Ni3Ge4 in C2/m, (001) surface, 14.0 Å film | HSE06 hybrid DFT (remark: doubtful: it includes the strain energy of another functional's geometry) | surface energy σ: 1.25 J/m²
(100) CaTaIr surface in P4/nmm, 6.7 Å film | DFT (PBEsol) | surface energy σ: 1.73 J/m²
Sr2Au2Al in Fdd2, (100) surface, 8.1 Å film | SevenNet-0 (machine-learned potential) | surface energy σ: 0.47 J/m²
(010) Ta$_{2}$NiGe surface in P2$_{1}$/m, 7.2 Å film | DFT (PBEsol) | surface energy σ: 2.73 J/m²
(010) Ca$_{2}$O$_{2}$Cl$_{3}$ surface in C2/m, 6.0 Å film | DFT (PBEsol) | surface energy σ: 0.42 J/m²
(10$\bar{1}$1) SrO surface in P6$_{3}$/mmc, 11.9 Å film | DFT (PBEsol) | surface energy σ: 0.99 J/m²
Sr2Ir2Sn in C2/c, (100) surface, 9.9 Å film | MS0 (remark: doubtful: it includes the strain energy of another functional's geometry) | surface energy σ: 1.34 J/m²
(100) LaRhGa surface in P4/nmm, 10.7 Å film | DFT (PBEsol) | surface energy σ: 1.14 J/m²
(11$\bar{2}$0) rhombohedral BaBiO$_{3}$ surface in R$\bar{3}$, 6.2 Å film | DFT (PBEsol) | surface energy σ: 0.67 J/m²
(11$\bar{2}$0) RuCuZn$_{2}$ surface in R$\bar{3}$m, 13.4 Å film | r2SCAN meta-GGA | surface energy σ: 1.74 J/m²
(100) SrCoSi surface in P4/nmm, 3.9 Å film | r2SCAN meta-GGA | surface energy σ: 1.17 J/m²
(001) Sr$_{2}$Sn surface in Pnma, 5.0 Å film | r2SCAN+D3(BJ) | surface energy σ: 0.57 J/m²
SrRuFeGe₂ (100) in I-4m2, thickness t = 4.1 Å | DFT (PBEsol) | surface energy σ: 1.45 J/m²
(11$\bar{2}$0) CaMgCu$_{2}$P$_{2}$ surface in P$\bar{3}$m1, 7.9 Å film | r2SCAN meta-GGA | surface energy σ: 0.94 J/m²
Hf5AlPb2 in I4/mcm, (101) surface, 12.3 Å film | r2SCAN meta-GGA | surface energy σ: 1.64 J/m²
(100) beta-AgAlO$_{2}$ surface, 8.0 Å film | MACE-MPA-0 (machine-learned potential) | surface energy σ: 0.96 J/m²